- junction between In₀.₁₂₅Ga₀.₈₇₅As₀.₉₃₇₅P₀.₀₆₂₅ and Al₀.₆₈₇₅Ga₀.₃₁₂₅As₀.₅₆₂₅P₀.₄₃₇₅, (110) orientation, at the in-plane lattice constant of GaAs: HSE06 + spin-orbit coupling band offset CBM(Al₀.₆₈₇₅Ga₀.₃₁₂₅As₀.₅₆₂₅P₀.₄₃₇₅) − CBM(In₀.₁₂₅Ga₀.₈₇₅As₀.₉₃₇₅P₀.₀₆₂₅) 0.216 eV, band offset VBM(In₀.₁₂₅Ga₀.₈₇₅As₀.₉₃₇₅P₀.₀₆₂₅) − VBM(Al₀.₆₈₇₅Ga₀.₃₁₂₅As₀.₅₆₂₅P₀.₄₃₇₅) 0.587 eV, computed band gap Eg of In₀.₁₂₅Ga₀.₈₇₅As₀.₉₃₇₅P₀.₀₆₂₅ 1.176 eV, computed band gap Eg of Al₀.₆₈₇₅Ga₀.₃₁₂₅As₀.₅₆₂₅P₀.₄₃₇₅ 1.979 eV
- CaO₂(001)/Zr₃GeO₈(001) stack: r²SCAN+rVV10 with HSE06 band edges band offset VBM(CaO₂) − VBM(Zr₃GeO₈) 1.65 eV, band offset CBM(CaO₂) − CBM(Zr₃GeO₈) 1.04 eV
- LaCuOSe(100)/In₆S₇(001) stack: r²SCAN+rVV10 with HSE06 band edges band offset VBM(LaCuOSe) − VBM(In₆S₇) 0.14 eV, band offset CBM(LaCuOSe) − CBM(In₆S₇) 2.06 eV
- P21 HfZrO4(001) on Fm-3m TaC(100): r²SCAN+rVV10 (remark: this method missed its lab check) film's through-thickness static dielectric constant κ 19.9
- zinc-blende BN(110)/Al(110) interface: r²SCAN+rVV10 (remark: an idealized interface; this method failed its lab check) ion-relaxed inverse interfacial capacitance Ci⁻¹ -2.2 m²/F, extra SiO₂-equivalent thickness with electronic and lattice screening -0.8 Å
- P4/nmm SnO(001) on Pnma LaAsTe(100): r²SCAN+rVV10 separation work 0.43 J/m², shortest distance across the interface 3.45 Å, interface dipole potential 1.28 eV
- LaTe(100)/YNiBi(100) interface: r²SCAN+rVV10 shortest distance across the interface 2.68 Å, interface dipole potential -0.66 eV
- RhIn contact on N-terminated diamond(110): DFT-r2SCAN interfacial energy γ 5.94 J/m²
- Ni₃Sn₄(100) on top of SiO₂(101) (P4₁2₁2): r²SCAN+rVV10 with HSE06 band edges (remark: this method failed a lab check: a barrier's change between two metals on one substrate) n-SBH 3.48 eV, p-SBH 4.07 eV
- Ca(111)/Ti₃Al(0001) interface: r²SCAN+rVV10 separation work 2.19 J/m², shortest distance across the interface 2.97 Å, work function of Ca minus that of Ti₃Al -1.14 eV
- InGaO₃(0001)/hexagonal GaN(0001)A interface: r²SCAN+rVV10 separation work 2.84 J/m², shortest distance across the interface 1.83 Å, interface dipole potential 2.20 eV
- Zn0.3125Cd0.6875S/MgS on ZnSe(001): HSE06 + spin-orbit coupling band offset CBM(MgS) − CBM(Zn₀.₃₁₂₅Cd₀.₆₈₇₅S) 1.207 eV, band offset VBM(Zn₀.₃₁₂₅Cd₀.₆₈₇₅S) − VBM(MgS) 0.979 eV, computed band gap Eg of Zn₀.₃₁₂₅Cd₀.₆₈₇₅S 2.352 eV, computed band gap Eg of MgS 4.539 eV
- MgAg(110) on top of AgCoO₂(101̄4): r²SCAN+rVV10 with HSE06 band edges (remark: this method failed a lab check: a barrier's change between two metals on one substrate) n-SBH 1.10 eV, p-SBH 1.70 eV
- film of CuPd(110) on B-ended ZrB₂(0001): r²SCAN+rVV10 ideal work of separation (W_sep) 4.31 J/m², min(W_sep, 2γ_metal) 3.90 J/m², contact angle 0 °, film–substrate separation 1.82 Å
- Nb₃Ga₂ contact on Ga₂AsSb(110): r²SCAN with HSE06 band edges (remark: this method failed its lab check) n-SBH 0.07 eV, p-SBH 0.34 eV
- film of Nb(110) on HfC(001): r²SCAN+rVV10 ideal work of separation (W_sep) 3.28 J/m², min(W_sep, 2γ_metal) 3.28 J/m², contact angle 71 °, film–substrate separation 1.96 Å
- Zn(0001) on VN(001) (rock salt structure): r²SCAN+rVV10 ideal work of separation (W_sep) 1.04 J/m², min(W_sep, 2γ_metal) 1.04 J/m², film–substrate separation 2.58 Å
- bilayer TcO3F: r²SCAN+rVV10 interfacial work of separation 0.276 J/m², interfacial shear stiffness 44.6 GPa/nm, interlayer gap between outermost atomic planes 1.071 Å
- largely disordered La on amorphous Al2O3 with 7 O/nm² between them: DFT-r2SCAN (remark: a learned potential made the glass; this method failed its lab check) effective work function 3.096 eV
- NiSi contact on Si(110), with segregated Ir: r²SCAN with HSE06 band edges (remark: this method failed its lab check) n-SBH 0.57 eV, p-SBH 0.55 eV
- Fm-3m Ag(100) on Fm-3m LuN(100): r²SCAN+rVV10 (remark: this method failed a lab check: work of separation) separation work 1.22 J/m²
- a-MgO/4H-SiC: DFT-r2SCAN (remark: a learned potential made the glass) dielectric layer mass density 2.906 g cm⁻³, optical dielectric constant of the insulator 2.899
- CoGa3 on β-Ga2O3(100): r²SCAN with HSE06 band edges (remark: this method failed its lab check) n-SBH 0.86 eV, p-SBH 3.33 eV
- LaOF(001)/cubic TaN(100) interface: r²SCAN+rVV10 (remark: an idealized interface; this method failed its lab check) ion-relaxed inverse interfacial capacitance Ci⁻¹ 0.7 m²/F, extra SiO₂-equivalent thickness with electronic and lattice screening 0.3 Å